At the HSE06 ΔSCF on r2SCAN geometries level, a defect pair of the Ga vacancy and interstitial H (V_{Ga}–H_{i}) in ZB gallium arsenide (charge -2, atom: As with 1 H at 1.51 Å and 3 Ga at 2.45 Å, 1.5 Å from the defect) (remark: such values missed their lab check; one k-point can split like atoms by about 0.3 eV) shows a core-level As 3d binding-energy shift (relative to the perfect crystal) of -0.10 eV.